{"compound": "tetragonal HfTiRu3", "space_group": "P4mm, #99", "method": "SCAN+rVV10", "remark": "doubtful: it includes the strain energy of another functional's geometry", "enthalpy of formation [eV/atom]": -0.26}
{"compound": "hexagonal TiCo7", "space_group": "P-6m2, #187", "method": "r2SCAN", "remark": "doubtful", "atomic volume [Å3/atom]": 11.1}
{"compound": "Ag8Sn3", "space_group": "C2/m", "method": "HSE06", "density of electronic states g(E) within roughly 0.4 eV on either side of the Fermi level [states/eV per atom]": 0.265}
{"compound": "tetragonal Pt4NiCd", "space_group": "P4/mmm, #123", "method": "PBEsol", "bulk modulus K [GPa]": 232}